Simulation summary

MoReN (space group P63mc, no. 186) by DFT-r2SCAN => magnetic moment 0.00 μB per atom
Ni2Be2Cd (space group I4/mmm, no. 139) by DFT-r2SCAN => density ρ 6.92 g cm⁻³, energy above the lowest-energy combination of other phases 467 meV atom⁻¹, cohesive energy 3.50 eV/atom, D(E_F) 0.44 per eV per atom